polar orthorhombic (Pca21) HfO2 with Gd on 6.25% of the cation sites and compensating vacancies on 1.56% of the O sites, -1% biaxial strain relative to the polar phase's (001) plane, lowest-energy orientation for this phase, one Hf30Gd2O63 SQS cell; PBEsol (remark: not checked against measurements); min(apc, bpc, cpc): 4.986 Å; intermediate edge length of the pseudocubic cell: 5.109 Å; largest pseudocubic lattice parameter: 5.194 Å
unfunctionalized RuO2(110), ordered monolayer of the phosphonic acid C6H7O3P (R-PO(OH)2 → RPO3H* + H*, R = phenyl, H* on a surface anion), 1-molecule cell, 2.55 molecules/nm²; optB88-vdW on rev-vdW-DF2 geometries (remark: this kind of calculation missed its lab check; r2SCAN+rVV10's magnetism here may be an artefact; such changes were mostly too negative; noisy by about 0.05 eV; without spin, though the layer may be magnetic); ΔΦ: -1.07 eV
clean Co(0001) surface, Si atom (in SiH3; bonded to 3 H, and to 3 Co of the surface) of the adsorbed product of the step SiH3(NiPr2) → SiH3* + NiPr2*, surface concentration Γ = 1.19 nm⁻²; RPBE ΔSCF on r²SCAN+rVV10 geometries (remark: not checked against measurements; the product may have lower forms); vacuum-referenced Si 2p3/2 BE shift (adsorbate-free substrate's work function added) from the gas-phase SiH3(NiPr2) value for Si with bonds to 3 H and N: -1.85 eV
oxygen interstitial near the heterointerface of an amorphous Al2O3 film on amorphous In3GaZn2O8, site 2.9 Å deep on the a-Al2O3 side of interface 2, coordination 2 Al + 1 In for q = +2, 2 Al + 1 Zn for q = -2; HSE06 (remark: one site in one model; the defect moves or rebonds away from this site); total spin magnetisation in charge state 0: 0.00 μ_B; shortest interatomic distance from the O atom to a bonded neighbour, Al, charge state 0: 1.736 Å; IAO charge of the O atom, charge state 0: -0.87 e
(101) surface of α-cristobalite SiO2 with a single-silanol density of 4.9 nm⁻², Mo atom (bonded to 5 Cl, and to O of the surface) of intact adsorbed MoCl5, surface concentration Γ = 0.61 nm⁻²; HSE06 ΔSCF on r²SCAN+rVV10 geometries (remark: its lab check passed, but had no case like this; its calibration, in a metal, may not carry over; about the mean of a spin-split line; less sure for a transition metal in a compound); Mo 3d5/2 core ionization energy (relative to the vacuum level of the surface with no adsorbate, calibrated using one experimental peak): 239.01 eV
In-Ga-O in the amorphous phase (In:Ga at. ratio 3:1), In atom (bonded to 5 O; 3.91 Å from the defect) at an O vacancy holding two H (charge 0; as two H on metals; the missing O was bonded to 3 In and 1 Ga; nearest metals In at 2.1 Å, Ga at 2.2 Å, In at 2.3 Å, In at 2.4 Å and In at 3.3 Å); LAK on r²SCAN geometries (remark: such values missed their lab check, which had only other elements; a learned potential made the glass); ¹¹⁵In NQCC (C_Q): 225 MHz
a-InGaZnO (In:Ga:Zn = 3:1:1), Ga atom (bonded to 6 O; to 5 O without the defect; 2.45 Å from the defect) at an O vacancy holding two H (charge +2; as one H on metal and a hydroxyl; the missing O was bonded to 2 In and 1 Ga; nearest metals Ga at 1.7 Å, In at 2.3 Å, In at 2.9 Å, In at 3.3 Å and Zn at 3.4 Å); r²SCAN (remark: such values missed their lab check; a learned potential made the glass; includes a lasting rearrangement of the glass); NQCC C_Q for Ga-71: -22.5 MHz; ηQ: 0.81
elementary step CH3I* + * → CH3* + I* on Pt(111); optB88-vdW//rev-vdW-DF2 (remark: not checked against measurements); reaction energy E_rxn, non-interacting separate adsorbates: -1.20 eV
clean monoclinic ZrO2(-111) surface, surface Zr atom (bonded to 6 O, and to Br of the adsorbate; 0.8 Å below the adsorbate-free surface's top heavy atom) beside reacted Br2 (split into Br (on Zr) and Br (on O and Zr)), surface concentration Γ = 0.75 nm⁻²; HSE06 ΔSCF on r²SCAN+rVV10 geometries (remark: its lab check passed, but had no case like this; its calibration, in a metal, may not carry over; other products may be lower; less sure for a transition metal in a compound); Zr 3d5/2 core ionization energy (relative to the vacuum level of the surface with no adsorbate, calibrated using one experimental peak): 186.65 eV
one F atom on free-standing pristine monolayer 1H-WSe2, at the transition state for passing through; RPBE-D3(0) on r²SCAN+rVV10 geometries; net magnetic moment: 1 μ_B
gas-phase proton-transfer reaction PtHCl(CO)2 + H2 → PtH2(CO)2 + HCl; transition-state theory with Eckart tunneling on ωB97M-V//ωB97X-D3(BJ) (remark: this method missed its lab check on rates); log10 of the ratio of reaction rate to collision rate at 100 °C in the high-pressure limit: -21.3; log10 of the ratio of reaction rate to collision rate at 200 °C in the high-pressure limit: -17.5; log10 of the ratio of reaction rate to collision rate at 300 °C in the high-pressure limit: -15.0; log10 of the ratio of reaction rate to collision rate at 400 °C in the high-pressure limit: -13.3
amorphous GeSe2, one CO2 molecule, at one cell's bottleneck, centred 2.13 Å from the nearest atom of the undisturbed glass, closest contact O to Se 2.97 Å, at the transition state; r²SCAN+rVV10 (remark: a learned potential made the glass); total Bader charge of the molecule: -0.08 e; longest molecular bond length: 1.170 Å; maximum displacement magnitude among the glass matrix atoms: 1.21 Å; strain energy stored in the glass: 0.48 eV
reaction Ta((CH3)3CN)(N(CH3)2)(NH2)* → Ta((CH3)3CN)(HN(CH3)2)(NH)* on N-terminated ε-TaN(10-11); rev-vdW-DF2 (remark: this method missed its lab check); activation energy from the adsorbed reactant: 1.41 eV
interstitial O near the interface of SiO2 on Si(110), 9.3 Å into the Si from interface 1, bonded to 2 Si at charge 0; HISS (remark: one site in one model; shallow levels aren't counted); stable charge state throughout the Si band gap: 0.00 e
substrate-free HfO2 film 8 cation layers thick, cut parallel to the (-101) plane of the monoclinic P21/c crystal, with 3 adsorbed HCl per face in a 35 Å² surface unit cell; LDA on r²SCAN+rVV10 geometries (remark: not checked against measurements); E_surf (mean of both faces, relative to the crystal and free HCl at 0 K): -0.39 J/m²; relative energy (references: bulk monoclinic P21/c and free HCl, 0 K): -104.4 meV per cation
fluorinated wurtzite ZnO(10-10) with 11.9 F/nm², ligand transfer F* + MoO2Cl2 → Cl* + MoO2FCl, which hands Cl to a top Zn atom (originally bonded to 4 F and 1 O), surface unit cell of 1.34 nm²; r²SCAN+rVV10 (remark: other bonds change too; the surface is metastable, as it has a lower form); bond length of the newly formed Cl–Zn bond in the product state: 2.29 Å